Calculated properties

ordered Sc₀.₈₇₅In₀.₁₂₅N (P2/m) by DFT-PBE -> calculated direct gap E_g,dir 0.399 eV
TaVMoC2 (R3m), +4.5% uniaxial strain along [1-100] by DFT-PBE -> atomic volume 11.8 Å3/atom
VNbO₄ (P4̄m2) by DFT-PBEsol -> near-Fermi-level density of states (DOS, window half-width ≈ 0.2 eV) 0.328 states/eV per atom, spin polarization ratio near the Fermi energy 84.24 %, largest local spin magnetic moment μ_spin 1.700 μB
TiTaSi4 (F222), +1% biaxial strain in the (010) plane by DFT-PBEsol -> near-Fermi-level density of states (DOS, window half-width ≈ 0.2 eV) 0.268 states/eV per atom, strain energy per atom 4.083 meV atom⁻¹, average of the two in-plane principal stresses (tension taken as positive) 4.784 GPa
Fe2CoNi (P4/mmm), +1% uniaxial strain along [001], other dimensions held by DFT-PBE -> total magnetic moment per atom 1.92 μB per atom
Hf₄CN₃ (C2/m), +1.5% isotropic strain within the (001) plane by DFT-PBE -> longest C bond length in the first coordination shell 2.289 Å, lattice strain perpendicular to the (001) planes -0.825 %
anti-La2O3-type Mg₃Sb₂, +1% isotropic strain within the (112̄0) plane by MS2 -> calculated direct gap E_g,dir 1.436 eV
ordered Ge₀.₅Si₀.₅O₂ (I4₁md), +0.5% isotropic strain within the (001) plane by DFT-PBEsol -> atomic volume 8.7 Å3/atom
TaNbO₅ (P2/m), -1.5% isotropic strain within the (001) plane by DFT-PBEsol -> electron band mass 0.52 mₑ
GeSi₂O₆ (C222), -1.5% uniaxial strain parallel to [001] by DFT (LDA) -> atomic volume 14.5 Å3/atom
In₄Ga₃BN₈ (Pm) by PET-OMat-S (machine-learned potential) -> formation enthalpy -0.12 eV atom⁻¹
ordered PbMo₀.₅W₀.₅O₄ (I4̄) by DFT-PBEsol -> atomic volume 14.8 Å3/atom
ZrPtS4 (P2/m), -3% biaxial strain in the (100) plane by PBE+D3(BJ) -> longest Pt bond length in the first coordination shell 2.444 Å, lattice strain perpendicular to the (100) planes 2.426 %
Ag₃SnP₇ (P2₁/m) by HSE06@PBE -> calculated direct gap E_g,dir 1.294 eV
LaPtSi (I4₁md) by DFT (LDA) -> formation enthalpy -1.15 eV atom⁻¹
BiNbC₂ (P3m1) by PBE+D3(BJ) -> near-Fermi-level density of states (DOS, window half-width ≈ 0.4 eV) 0.354 states/eV per atom